Calculated properties

At the r²SCAN molecular dynamics level, one impact of a neutral 50 eV Ar atom on adsorbate-free Si₀.₅Ge₀.₅(100) with p(2×2) dimer buckling (incident at 75° from the normal, on a line that passes 1.37 Å from Ge 1.4 Å below the top and 1.78 Å from Si 0.9 Å below the top, slab at 0 K, depths below the host's highest atom, negative above it) (remark: one trajectory, not a mean) shows a depth of the incident particle at 0.8 fs of -3.37 Å, a depth of the incident particle at 5 fs of -3.20 Å, a depth of the incident particle at 9.2 fs of -3.03 Å, a depth of the incident particle at 13.4 fs of -2.86 Å, a depth of the incident particle at 17.6 fs of -2.70 Å and a depth of the incident particle at 21.8 fs of -2.53 Å.
At the r²SCAN molecular dynamics level, one impact of a neutral 25 eV Ne atom on adsorbate-free monoclinic HfO₂(1̄11) (incident along the normal, on a line that passes 0.80 Å from O 1.2 Å below the top and 1.59 Å from Hf 1.2 Å below the top, slab at 0 K, depths below the host's highest atom, negative above it) (remark: one trajectory, not a mean) shows a depth of the incident particle at 27.1 fs of 0.72 Å, a depth of the incident particle at 35.6 fs of 0.98 Å, a depth of the incident particle at 68 fs of 1.63 Å, a depth of the incident particle at 100.6 fs of 1.76 Å, a depth of the incident particle at 127.2 fs of 2.11 Å and a depth of the incident particle at 211.2 fs of 1.74 Å.
According to r²SCAN molecular dynamics, one impact of a neutral 5 eV Cl atom on bare amorphous InGaZnO4 (incident along the normal, aimed at a point 0.1 Å from the highest In atom, on a line that passes 1.69 Å from O at the top and 0.10 Å from In 1.2 Å below the top, slab at 0 K, depths below the host's highest atom, negative above it) (remark: one trajectory, not a mean; a learned potential made the glass) has a depth of the incident particle at 91.3 fs of -1.57 Å, a depth of the incident particle at 130.3 fs of -2.19 Å and a depth of the incident particle at 171.7 fs of -2.68 Å.